Computed values

Formula & Space group & Case & Theory & Remark & Result & experiment \\
\hline
SnSi5 & #10 & - & PET-OMAD-S (machine-learned potential) & - & lowest zone-center optical phonon frequency (negative if imaginary) 51.20 cm-1 & - \\
CaHBr & P4/nmm & +2% biaxial strain in the (001) plane, other dimensions held & r2SCAN+D3(BJ) & - & calculated direct gap Eg,dir 4.441 eV & - \\
fcc Cu & - & - & DFT (PBEsol) & doubtful & polycrystalline shear modulus in the Voigt-Reuss-Hill approximation 62.32 GPa; isotropic Young's modulus in the Voigt–Reuss–Hill (VRH) scheme 167.2 GPa; stiffness matrix element C11 218.2 GPa; stiffness matrix element C12 154.8 GPa; stiffness matrix element C44 97.67 GPa; Hill-averaged Poisson ratio 0.342 & shear modulus 48.3 GPa (293 K, isotropic aggregate), Young's modulus 117 GPa (fcc), C11 168.4 GPa (cubic, single crystal, 298 K), C12 121.4 GPa (cubic, single crystal, 298 K), C44 75.5 GPa (fcc, single crystal, 298 K, adiabatic), Poisson's ratio 0.35 (annealed) \\
Pt6FeMn & #123 & (100) in-plane biaxial strain of +1.5%, no out-of-plane cell relaxation & DFT (PBEsol) & - & largest atomic spin magnetic moment 3.791 Bohr magnetons & - \\
CaK2C2O6 & #166 & +3% strain applied along the [1-100] axis & PBEsol+D3 & doubtful & mh* (harmonic average over directions) 2.198 m0 & - \\
Ga2Cs2SO3 & #166 & - & DFT-LDA & without LO-TO splitting & highest phonon wavenumber at q = 0 (without LO–TO splitting) 909 cm-1 & - \\
NbLaSe4 & #115 & 1.5 GPa & DFT (PBEsol) & - & length of lattice vector a 4.572 angstrom; c 7.026 angstrom; ρ_calc 6.193 g/cc; average nearest-neighbor distance ⟨dNN⟩ 2.738 angstrom; smallest first-neighbour distance of selenium 2.600 angstrom; maximum first-shell Se–neighbour separation r_max 3.276 angstrom & - \\
KPtCoF5 & Imma & - & r2SCAN meta-GGA & - & largest atomic spin magnetic moment 2.740 Bohr magnetons & - \\